Calculated properties

r2SCAN+rVV10 predicts that Br12 Cs4 In3 Pu1 in Im$\bar{3}$m, #229 has an E$_{form}$ of -1.6 eV atom⁻¹.

r2SCAN+rVV10 gives C$_5$H$_6$N$_2$O$_2$S in P$\bar{1}$, #2 an E$_{form}$ of -0.3 eV atom⁻¹.

r2SCAN+rVV10 gives Au1 La4 S1 Se2 in P2/m, #10 an E$_{form}$ of -1.9 eV atom⁻¹.

DFT (r2SCAN) predicts that Ni1 Sb2 Ti2 in P6$_3$/mmc, #194 has an E$_{form}$ of -0.4 eV atom⁻¹.

DFT (r2SCAN) predicts that Ag1 Ba3 Rh1 in P2$_1$/m, #11 has an E$_{form}$ of -0.2 eV atom⁻¹.

r2SCAN+U gives Br2 Cl4 Cs2 Np1 in I4/mmm, #139 an E$_{form}$ of -2.2 eV atom⁻¹.

r2SCAN+rVV10 predicts that Ag2 Ge1 Rb2 Se4 in Fddd, #70 has an E$_{form}$ of -0.7 eV atom⁻¹.

DFT (r2SCAN) gives BaIn3 in Cmcm an E$_{form}$ of -0.5 eV atom⁻¹.